Simulation summary

| compound | system | theory | remark | result |
|---|---|---|---|---|
| interface-adjacent In vacancy in the Al2O3/In0.5Ga0.5As(001) heterostructure with a cation-terminated In0.5Ga0.5As surface | 3.3 Å into the In0.5Ga0.5As from interface 2, the lower cation-terminated (001) face of In0.5Ga0.5As against Al2O3, at a site bonded to 4 As | HISS | one site in one model; a metastable level in HSE06; the defect moves or rebonds away from this site; includes a wider rearrangement of the stack; the same calculation in HSE06 missed its lab check | (+1/0) charge transition level above the VBM of In0.5Ga0.5As 0.55 eV |
| As vacancy near the interface of pseudomorphic In0.5Al0.5As on In0.5Ga0.5As(001) | d_int = 2.2 Å in In0.5Al0.5As (interface #1), 1NN shell: 2 Al, 2 In | TASK | one site in one model; a metastable level in HSE06; the same calculation in HSE06 missed its lab check | (+1/0) charge transition level above the VBM of In0.5Ga0.5As 0.79 eV; (0/-1) charge transition level above the VBM of In0.5Ga0.5As 0.55 eV |
| In vacancy near the interface of pseudomorphic In0.5Ga0.5As on InP(001) | 8.1 Å into the In0.5Ga0.5As from interface 1, site bonded to 4 As | TASK | one site in one model; a metastable level in HSE06; the defect moves or rebonds away from this site; the same calculation in HSE06 missed its lab check | (+3/+2) charge transition level above the VBM of In0.5Ga0.5As 0.12 eV |